SiO2 on the polar faces of 4H-SiC, Si atom (bonded to 3 C at 1.90 to 1.95 Å and 1 Si at 2.51 Å; 1.9 Å from the defect's centre; 3.2 Å into the 4H-SiC from the interface at the Si face (0001) of 4H-SiC) at a C vacancy (charge -2; 1.3 Å into the 4H-SiC from the interface at the Si face (0001) of 4H-SiC) in a stack by PBEsol ΔSCF on HSE06 geometries (remark: atoms' shifts narrowly missed their lab check; one small model of the interface; the frozen core made Si's shifts 12% too large in test molecules) → Si 2p CLS vs. the same atom with the defect absent -1.76 eV, initial-state contribution to the Si 2p core-level shift relative to the same atom without the defect -1.46 eV, final-state component of the Si 2p CLS vs. the same atom in the defect-free cell -0.30 eV
SiO2 on (001) silicon, Si atom (bonded to 1 O at 1.68 Å and 3 Si at 2.34 to 2.35 Å; 2.0 Å from the defect's centre; 0.7 Å into the Si from the interface) at a regular Si-Si bond with added H (charge +1; 0.1 Å into the Si from the interface) in a stack by PBEsol ΔSCF on HSE06 geometries (remark: atoms' shifts narrowly missed their lab check; one small model of the interface; the passivant doesn't stay bonded at the defect; the named bond stays whole, and another breaks; the frozen core made Si's shifts 12% too large in test molecules) → Si 2p binding energy shift with respect to the average in the interior of defect-free silicon 1.27 eV, silicon 2p chemical shift excluding final-state screening, referred to the average photoemission line inside the Si without the defect 0.89 eV, contribution of final-state effects to ΔE_B(Si 2p), measured from the mean E_B inside the Si without the defect 0.38 eV